{"compound": "Cs₂Se₄Zn₃", "space_group": "Ibam", "method": "r²SCAN+rVV10", "magnetization M [Bohr magnetons per atom]": 0.00}
{"compound": "AlCo₂Nb", "space_group": "I4/mmm", "method": "r2SCAN meta-GGA", "volume [Å^3/atom]": 13.1}
{"compound": "B-O₅V₂", "space_group": "C2/c", "experiment": "O5V2 (orthorhombic, Pmmn): density = 3.35 g/cm³", "method": "r²SCAN+U", "mass density [g/cm3]": 4.23, "E_hull (compound itself excluded from the hull) [meV/atom]": 49}
{"compound": "Al₂Ti", "space_group": "Immm", "system": "(110) face", "method": "r2SCAN meta-GGA", "work function [eV]": 3.81}
{"compound": "Al₃H₆B₂C₃P₅O₂₀", "space_group": "P2₁", "method": "HSE06 hybrid DFT", "theoretical energy band gap [eV]": 6.73}
{"compound": "FO₂SrTi", "space_group": "Pnma", "method": "r2SCAN meta-GGA", "largest local moment [Bohr magnetons]": 0.67, "μ0M [T]": 0.00, "E(lowest non-FM order) − E(FM) [meV per magnetic atom]": -9}
{"compound": "Nb₂PbS₄Sn", "space_group": "P3m1", "system": "spin polarisation off", "method": "r²SCAN+rVV10", "theoretical energy band gap [eV]": 0.00}
{"compound": "KThCuPo3", "space_group": "Cmcm", "system": "(010) surface", "method": "r²SCAN+rVV10", "γ_surf [J/m^2]": 0.28}